P63/mmc TaS2(0001) on P63/mmc Nb2AlC(0001), fit 2 was studied in r2SCAN+rVV10, where its interfacial work of separation equals 2.97 J m-2, its shortest distance across the interface equals 2.44 angstrom and its contact potential difference (CPD) equals 1.36 eV.
Within r2SCAN+rVV10, Fm-3m Pt(100) on I-42d MgSiAs2(001) (remark: this method failed a lab check: work of separation) is found to have an interfacial work of separation of 3.85 J m-2.